With r²SCAN with HSE06 band edges, we obtain for a Te vacancy in MgGeTeO6 (P-31c) (remark: further charges may be stable) a (3+/2+) thermodynamic transition level above the valence band edge of 1.22 eV, a (3+/2+) thermodynamic transition level below the conduction band edge of 3.51 eV, a (2+/1+) thermodynamic transition level above the valence band edge of 1.50 eV, a (2+/1+) thermodynamic transition level below the conduction band edge of 3.22 eV, a (1+/0) thermodynamic transition level above the valence band edge of 1.96 eV and a (1+/0) thermodynamic transition level below the conduction band edge of 2.77 eV.

With r²SCAN with HSE06 band edges, we obtain for substitutional P on the S site in BiRhS (P2_13) a (0/1-) thermodynamic transition level above the valence band edge of 0.01 eV and a (0/1-) thermodynamic transition level below the conduction band edge of 0.93 eV.

Calculations on substitutional Pb on the Bi site in BiGaTeO6 (P312) with HSE06 yield a (1+/0) thermodynamic transition level above the valence band edge of 0.69 eV, a (1+/0) thermodynamic transition level below the conduction band edge of 2.90 eV, a (0/1-) thermodynamic transition level above the valence band edge of 0.84 eV and a (0/1-) thermodynamic transition level below the conduction band edge of 2.74 eV.

Calculations on Mg vacancy in MgCdZn2Se4 (I-42m) with DD-RSH-CAM (remark: further charges may be stable) yield a (2+/0) thermodynamic transition level above the valence band edge of 0.88 eV, a (2+/0) thermodynamic transition level below the conduction band edge of 2.21 eV, a (0/2-) thermodynamic transition level above the valence band edge of 1.34 eV and a (0/2-) thermodynamic transition level below the conduction band edge of 1.74 eV.

With HSE06, we obtain for interstitial Ba in BaAl4S7 (Pmn2_1) (remark: further charges may be stable) a (2+/1+) thermodynamic transition level above the valence band edge of 3.22 eV, a (2+/1+) thermodynamic transition level below the conduction band edge of 0.93 eV, a (1+/0) thermodynamic transition level above the valence band edge of 3.47 eV and a (1+/0) thermodynamic transition level below the conduction band edge of 0.68 eV.

With HSE06, we obtain for a N-on-Si antisite defect in Si2(CN2)N2 (Aea2) a (2-/3-) thermodynamic transition level above the valence band edge of 4.30 eV and a (2-/3-) thermodynamic transition level below the conduction band edge of 1.49 eV.

With HSE06, we obtain for substitutional Li on the Sr site in SrCu2O4 (I4_1/a) a (1+/1-) thermodynamic transition level above the valence band edge of 0.88 eV and a (1+/1-) thermodynamic transition level below the conduction band edge of 1.43 eV.

Calculations on Nb on Zr's site next to interstitial F in monoclinic ZrO2 (P21/c) with r2SCAN (remark: Nb_Zr–F_i(+2) can rearrange into a lower defect; Nb_Zr–F_i(+2) is lower with its parts further apart; Nb_Zr–F_i can rearrange into a lower defect; the host may rearrange around Nb_Zr–F_i(+2)) yield a (2+/1+) thermodynamic transition level above the valence band edge of -0.25 eV.

With HSE06, we obtain for N on O's site in Bi12GeO20 (I23) (site 8c at 0.3 0.3 0.3) (remark: further charges may be stable) a (3+/2+) thermodynamic transition level above the valence band edge of 1.28 eV, a (3+/2+) thermodynamic transition level below the conduction band edge of 2.34 eV, a (2+/1-) thermodynamic transition level above the valence band edge of 1.31 eV and a (2+/1-) thermodynamic transition level below the conduction band edge of 2.31 eV.

Calculations on substitutional C on the O site in α-NdB3O6 (crystallographic site 8f, atomic coordinates (0.1, 0.31, 0.99)) with r²SCAN with HSE06 band edges (remark: further charges may be stable; 4f levels left out) yield a (4+/2+) thermodynamic transition level above the valence band edge of 1.43 eV, a (4+/2+) thermodynamic transition level below the conduction band edge of 5.96 eV, a (2+/1+) thermodynamic transition level above the valence band edge of 2.81 eV, a (2+/1+) thermodynamic transition level below the conduction band edge of 4.57 eV, a (1+/0) thermodynamic transition level above the valence band edge of 3.07 eV and a (1+/0) thermodynamic transition level below the conduction band edge of 4.31 eV.

With HSE06, we obtain for substitutional Ba on the Cs site in Cs3Pr2PmS6 (C2/m) (Wyckoff position 4g (0, 0.33, 0)) (remark: 4f levels left out) a (1+/0) thermodynamic transition level above the valence band edge of 2.96 eV and a (1+/0) thermodynamic transition level below the conduction band edge of 0.04 eV.

With HSE06, we obtain for interstitial Ge in orthorhombic MgGeN2 (Pna2_1) a (0/1-) thermodynamic transition level above the valence band edge of 3.17 eV and a (0/1-) thermodynamic transition level below the conduction band edge of 0.97 eV.

Calculations on substitutional Al on the Ge site in LaInGeS4 (P2_1) with r²SCAN+rVV10 with HSE06 band edges yield a (0/1-) thermodynamic transition level above the valence band edge of 0.61 eV and a (0/1-) thermodynamic transition level below the conduction band edge of 1.56 eV.

Calculations on interstitial S in Cd5SeS4 (R3m) with r²SCAN+rVV10 with HSE06 band edges yield a (1+/0) thermodynamic transition level above the valence band edge of 0.31 eV and a (1+/0) thermodynamic transition level below the conduction band edge of 1.40 eV.

With DD-RSH-CAM, we obtain for substitutional Sb on the Te site in Ag2TeS3 (Cc) a (1+/1-) thermodynamic transition level above the valence band edge of 0.64 eV and a (1+/1-) thermodynamic transition level below the conduction band edge of 1.94 eV.

Calculations on interstitial H in Li2Ti6O13 (C2/m) with r²SCAN with HSE06 band edges yield a (1+/0) thermodynamic transition level above the valence band edge of 3.92 eV and a (1+/0) thermodynamic transition level below the conduction band edge of 0.71 eV.

With r²SCAN with HSE06 band edges, we obtain for S on O's site in alpha-TeO2 (P41212) (remark: further charges may be stable) a (4+/0) thermodynamic transition level above the valence band edge of 1.37 eV, a (4+/0) thermodynamic transition level below the conduction band edge of 2.79 eV, a (0/2-) thermodynamic transition level above the valence band edge of 3.48 eV and a (0/2-) thermodynamic transition level below the conduction band edge of 0.67 eV.

With HSE06, we obtain for a Mg–Mg defect pair (Mg_B–Mg_B) in h-BN (remark: Mg_B–Mg_B can rearrange into a lower defect) a (0/2-) thermodynamic transition level above the valence band edge of 3.00 eV and a (0/2-) thermodynamic transition level below the conduction band edge of 2.55 eV.

With DD-RSH-CAM, we obtain for substitutional In on the Cd site in Cd4ZnSe5 (R3m) (Wyckoff site 3a, x = 0, y = 0, z = 0.4) a (1+/0) thermodynamic transition level above the valence band edge of 2.06 eV and a (1+/0) thermodynamic transition level below the conduction band edge of 0.02 eV.

Calculations on interstitial H in Cd2(SO4)(OH)2 (C2/c) with r²SCAN with HSE06 band edges yield a (1+/1-) thermodynamic transition level above the valence band edge of 3.71 eV and a (1+/1-) thermodynamic transition level below the conduction band edge of 0.87 eV.

With DD-RSH-CAM, we obtain for substitutional In on the Cd site in HgCd2Te3 (Cmc2_1) a (1+/0) thermodynamic transition level above the valence band edge of 1.40 eV and a (1+/0) thermodynamic transition level below the conduction band edge of 0.00 eV.

With r²SCAN with HSE06 band edges, we obtain for a H interstitial in BaSc2Si3O10 (P2_1/m) a (1+/1-) thermodynamic transition level above the valence band edge of 4.25 eV and a (1+/1-) thermodynamic transition level below the conduction band edge of 2.59 eV.

Calculations on interstitial O in zircon ScVO4 with r²SCAN with HSE06 band edges yield a (2+/1+) thermodynamic transition level above the valence band edge of 0.20 eV, a (2+/1+) thermodynamic transition level below the conduction band edge of 3.96 eV, a (1+/0) thermodynamic transition level above the valence band edge of 1.02 eV, a (1+/0) thermodynamic transition level below the conduction band edge of 3.14 eV, a (0/2-) thermodynamic transition level above the valence band edge of 2.82 eV and a (0/2-) thermodynamic transition level below the conduction band edge of 1.35 eV.

Calculations on substitutional Ca on the Na site in NaPO3 (P-1) (2i site at (0.42, 0.74, 0.7)) with DD-RSH-CAM yield a (1+/1-) thermodynamic transition level above the valence band edge of 7.29 eV and a (1+/1-) thermodynamic transition level below the conduction band edge of 3.14 eV.